Calculations on Al(N(CH3)2)(Me-amd) adsorbed on Al/Cu-terminated η2-CuAl(001) (axes b < c < a) (Me-amd: N,N'-dimethylacetamidinate) with rev-vdW-DF2 yield a d(Al–C) in the adsorbate of 2.54 angstrom and an intramolecular C–C bond length of the adsorbed species of 1.52 angstrom.
With rev-vdW-DF2, we obtain for Al(CH3)3 adsorbed on Al-terminated γ-TiAl(110) precovered with 3.7 CH3CH(CH3)O per nm² (1.37 nm² cell) (remark: an adsorbed state may be short-lived; it may split as it lands; the search may have missed a lower arrangement of the layer) a d(Al–C) in the adsorbate of 1.97 angstrom.